First-principles data

formula  method  remark  result
missing Mo atom next to an adsorbed H atom in unsupported monolayer 2H-MoS2  HSE06  such sites, shapes and spins missed their lab check  height of the H atom above the sheet's outer atomic plane (charge 0) 1.11 Å; Bader charge of the H atom (charge 0) 0.01 e; net spin moment (charge -1) 0.0 μB; distance from the H atom to its nearest neighbour, S (charge -1) 1.35 Å; height of the H atom above the sheet's outer atomic plane (charge -1) 1.08 Å; Bader charge of the H atom (charge -1) 0.00 e
an adatom of H on free-standing monolayer 1T-PtS2  HSE06  such sites, shapes and spins missed their lab check  height of the H atom above the sheet's outer atomic plane (charge 0) 1.10 Å; Bader charge of the H atom (charge 0) 0.02 e; net spin moment (charge -1) 0.0 μB; distance from the H atom to its nearest neighbour, S (charge -1) 1.57 Å; Bader charge of the H atom (charge -1) 0.16 e